## silicon nitride wet-etch step in which two HF molecules cleave the Si-N bond of the model cluster Si(NH2)3-NHSiH3 in water, 3 additional explicit water molecules, 1 M preassociated etchant, associative pathway
ωB97M-V/C-PCM//B3LYP-D4 results
remark: this method missed its lab check
Gibbs free energy of the third intermediate (adduct) relative to the separated reactants at 25 °C: -86.6 kJ mol⁻¹
Gibbs free energy of the fourth intermediate (adduct) relative to the separated reactants at 25 °C: -44.5 kJ mol⁻¹
free energy of the fifth transition state (hydrogen transfer) with respect to the isolated reactants at 25 °C: -43.9 kJ mol⁻¹
G(fifth intermediate, adduct) − G(separated reactants) at 25 °C: -53.6 kJ mol⁻¹
Gibbs energy of the sixth activated complex (Si-N cleavage) minus the summed Gibbs energies of the isolated reactants at 25 °C: -44.6 kJ mol⁻¹
relative free energy of the product complex (PC) at 25 °C, with the sum of the isolated reactants set to zero: -93.6 kJ mol⁻¹

## the aqueous cleavage of the Zr-O bond of Zr(OH)3-OZr(OH)3 (a cluster model of ZrO2) by two HF, 3 further explicit waters, etchant at 1 mol/L, its parts already together, a path on which the metal first binds the new group
ωB97M-V/SMD//B3LYP-D4 results
remark: this method missed its lab check; includes the metal's uptake of water; the metal may hold too few waters; forms with a further bridge, which can be much lower, were left out
ΔG(separated reactants → Int3, 25 °C) with the bond unbroken and a new metal-bound group other than H₂O: -140.2 kJ mol⁻¹
Gibbs free energy of the fourth transition state (Zr-O bond cleavage) relative to the separated reactants at 25 °C: -132.9 kJ mol⁻¹
relative free energy of the product complex (PC) at 25 °C, with the sum of the isolated reactants set to zero: -137.5 kJ mol⁻¹

## breaking of the Zr-O bond in a cluster model of ZrO2, Zr(OH)3-OZr(OH)3, by aqueous H2O2 along a pathway that preserves the latter's O-O bond, 3 added explicit waters, c(etchant) = 1 mol/L, via initial addition of the new group to the metal
PBE0-D3(BJ)/SMD//B3LYP-D4 results
remark: this method missed its lab check; includes the metal's uptake of water; the metal may hold too few waters; forms with a further bridge, which can be much lower, were left out
ΔG(separated reactants → Int3, 25 °C) with the bond unbroken and a new metal-bound group other than H₂O: -78.6 kJ mol⁻¹
Gibbs free energy of the fourth transition state (Zr-O bond cleavage) relative to the separated reactants at 25 °C: -17.7 kJ mol⁻¹
relative free energy of the product complex (PC) at 25 °C, with the sum of the isolated reactants set to zero: -52.5 kJ mol⁻¹

## the aqueous cleavage of the Mo-O bond of MoO2(OH)-OMoO2OH (a cluster model of MoO3) by two HF, 3 further explicit waters, etchant at 1 mol/L, its parts already together, a path on which the metal first binds the new group
PBE0-D3(BJ)/SMD//B3LYP-D4 results
remark: this method missed its lab check; includes the metal's uptake of water; the metal may hold too few waters; forms with a further bridge, which can be much lower, were left out
ΔG(separated reactants → Int3, 25 °C) with the bond unbroken and a new metal-bound group other than H₂O: -4.8 kJ mol⁻¹
relative free energy of the product complex (PC) at 25 °C, with the sum of the isolated reactants set to zero: 9.6 kJ mol⁻¹